Crystal  Space group  Theory  Result
LaSc4S6  Cmcm  DFT-r2SCAN  interband part of Im ε(ω) at a photon energy of 3 eV 2.2; interband part of Im ε(ω) at a photon energy of 5 eV 7.9
Zr5Co4Zn  P4/mmm  DFT-r2SCAN  magnetization M 0.00 Bohr magnetons per atom
LaPd2CuGa2  Cmmm  DFT-r2SCAN  La 5d electron count per atom (filled states) 2.1; occupied La 5d band centre relative to EF -2.66 eV; La 4f electron count per atom (filled states) 0.2; occupied La 4f band centre relative to EF -2.24 eV; Pd 4d electron count per atom (filled states) 9.3; occupied Pd 4d band centre relative to EF -3.55 eV
C22H32Na2O16  P-1  r²SCAN+rVV10  mean Bader basin volume V_Bader of Na 8.1 Å^3; mean Bader basin volume V_Bader of H 3.5 Å^3; mean Bader basin volume V_Bader of C 10.3 Å^3; mean Bader basin volume V_Bader of O 18.2 Å^3